At the HSE06 level, the point defect Cu_Y in bixbyite Y2O3 (charge +2, spin 1, on the Y site with 6 O at a mean 2.28 Å, about C1 symmetry, nucleus: O with 1 Cu at 1.89 Å and 3 Y at 2.35 to 2.77 Å, 3.0 Å from the atom with the most spin) (remark: a lower, rearranged state exists) shows a site-projected net spin of p character (PAW sphere) of 0.034 electrons.
According to HSE06, C on O's site next to Y on Al's site in α-Al2O3 (R-3c) (charge 0, spin 1, about C1 symmetry, nucleus: O with 3 Al at 1.83 to 2.02 Å and 1 Y at 2.26 Å, 2.69 Å from the atom with the most spin) has a site-projected net spin of p character (PAW sphere) of 0.040 electrons.
According to HSE06, Sr on Hf's site next to interstitial Li in monoclinic HfO2 (P21/c) (charge 0, spin 1/2, about C1 symmetry, nucleus: O with 1 O at 2.11 Å and 4 Hf at 2.17 to 2.70 Å, with the most spin) (remark: this charge is never the stable one) has a site-projected net spin of p character (PAW sphere) of 0.462 electrons.
At the HSE06 level, the Ta_Hf–Mg_Hf complex in HfZrO4 (Pc) (polar orthorhombic phase, Hf and Zr in alternate (001) planes, charge 0, spin 1/2, about C1 symmetry, nucleus: O with 1 Hf at 2.06 Å and 2 Zr at 2.06 to 2.17 Å, 2.82 Å from the atom with the most spin) shows a site-projected net spin of p character (PAW sphere) of 0.018 electrons.
According to HSE06, the H_i–Y_Ge complex in quartz-type GeO2 (charge +1, spin 1/2, about C1 symmetry, nucleus: O with 1 Ge at 1.70 Å and 1 Y at 2.06 Å, 3.0 Å from the atom with the most spin) (remark: a lower, rearranged state exists) has a site-projected net spin of p character (PAW sphere) of 0.015 electrons.
At the HSE06 level, the point defect Mn_Zr in baddeleyite (ZrO2) (charge +1, spin 2, about C1 symmetry, nucleus: O with 1 Mn at 1.83 Å and 2 Zr at 2.13 to 2.20 Å, 1.83 Å from the atom with the most spin) shows a site-projected net spin of p character (PAW sphere) of 0.072 electrons.
According to HSE06, the N_i–Ga_Al complex in AlN (charge +2, spin 1/2, about C1 symmetry, nucleus: N with 4 Al at 1.85 to 1.91 Å, 2.85 Å from the atom with the most spin) has a site-projected net spin of p character (PAW sphere) of 0.017 electrons.
At the HSE06 level, Hf on Si's site next to Sn on Si's site in alpha-quartz SiO2 (P3221) (charge -1, spin 1/2, about C1 symmetry, nucleus: O with 1 Si at 1.58 Å and 1 Sn at 2.02 Å, 2.02 Å from the atom with the most spin) (remark: a lower, rearranged state exists) shows a site-projected net spin of p character (PAW sphere) of 0.123 electrons.
According to HSE06, S on N's site next to a vacancy of Ga in wurtzite GaN (P63mc) (charge 0, spin 1, about C1 symmetry, nucleus: N with 3 Ga at 1.93 to 1.94 Å, with the most spin, mean of 2 alike) has a site-projected net spin of p character (PAW sphere) of 0.545 electrons.